Si on Hf's site next to Ti on Hf's site in HfO2 (Pca21) (charge -3, spin 3/2, about C1 symmetry, nucleus: O with 1 Si at 1.68 Å and 2 Hf at 2.17 to 2.22 Å, 3.65 Å from the atom with the most spin) was studied in DD-PBE0 on HSE06 geometries (remark: a state with opposed spins is lower; the ground state is unsure; the electron may be partly the host's own), where its isotropic ¹⁷O hyperfine coupling a equals -23.1 MHz, its axial ¹⁷O hyperfine coupling b (A∥ = a + 2b) equals -3.41 MHz and its net spin on the atom (in its Voronoi cell) equals 0.067 electrons.

Within PBEsol on HSE06 geometries, Si on Al's site next to Si on Al's site in α-Al2O3 (R-3c) (charge -1, spin 1/2, about C3 symmetry, nucleus: O with 4 Al at 1.85 to 1.98 Å, 4.11 Å from the atom with the most spin, mean of 3 alike) (remark: this charge is never the stable one) is found to have an isotropic ¹⁷O hyperfine coupling a of -4.75 MHz, an axial ¹⁷O hyperfine coupling b (A∥ = a + 2b) of -0.43 MHz, a quadrupole coupling eQVzz/h of ¹⁷O of 2.11 MHz and a net spin on the atom (in its Voronoi cell) of 0.003 electrons.

Within HSE06, rhodium on the hafnium site (Rh_{Hf}) in Hf1 O4 Zr1 (Pc) (polar orthorhombic phase, Hf and Zr in alternate (001) planes, charge -2, spin 1/2, about C1 symmetry, nucleus: O with 1 Hf at 2.13 Å, 1 Rh at 2.13 Å and 2 Zr at 2.15 to 2.22 Å, 2.13 Å from the atom with the most spin) is found to have an isotropic ¹⁷O hyperfine coupling a of -10.3 MHz, an axial ¹⁷O hyperfine coupling b (A∥ = a + 2b) of -1.66 MHz, a quadrupole coupling eQVzz/h of ¹⁷O of -1.83 MHz, a field-gradient asymmetry η of 0.34, a net spin on the atom (in its Voronoi cell) of 0.005 electrons and a net s spin on the atom (in its PAW sphere) of 0.001 electrons.

Within HSE06, the complex formed by titanium on the gallium site and a gallium vacancy (Ti_{Ga}–V_{Ga}) in monoclinic Ga₂O₃ (charge +1, spin 1/2, on the Ga site with 4 O at a mean 1.84 Å and the Ga site with 4 O at a mean 1.84 Å, about C2 symmetry, nucleus: O with 2 Ga at 1.98 to 1.99 Å, with the most spin, mean of 2 alike) (remark: the ground state is unsure; may be spin-contaminated) is found to have an isotropic ¹⁷O hyperfine coupling a of -44.3 MHz, an axial ¹⁷O hyperfine coupling b (A∥ = a + 2b) of -136 MHz, a quadrupole coupling eQVzz/h of ¹⁷O of -15.0 MHz, a field-gradient asymmetry η of 0.29, a net spin on the atom (in its Voronoi cell) of 0.943 electrons and a net s spin on the atom (in its PAW sphere) of 0.013 electrons.